Calculated properties

| Compound | Space group | System | Theory | Density of states within about 0.4 eV of the Fermi level [states/eV per atom] |
|---|---|---|---|---|
| tetragonal RuAl5 | No. 140 | Pt on the Ru site (PtRu), substituted fraction x = 1/8 | HSE | 0.335 |